Computed values

[PBE+D3(BJ)] NbSeTe (#186), 2D slab, 2 layers: average nearest-neighbor distance = 2.658 Å, vertical height h between the lowest and highest atoms = 10.10 Å, mean interlayer distance = 6.580 Å
[r²SCAN+D3(BJ)] InTeI (#14), 2D slab, 1 layer: average nearest-neighbor distance = 2.753 Å, vertical height h between the lowest and highest atoms = 4.955 Å, lattice parameter a = 7.800 Å, unit-cell edge length b = 8.344 Å